Calculated properties

Q: What does vdW-DF give for rhombohedral ordered Ga0.5Al1.5O3 in R3, No. 146?
A: The E_f is -2.8 eV per atom.